{"formula": "tetragonal Rb₂SnBr₂Cl₄", "sg": "I4/mmm", "xc": "OFR2", "energy relative to the composition-weighted average of Rb₂SnBr₆ and Rb₂SnCl₆ in their Fm3̄m forms [meV/atom]": 4.493}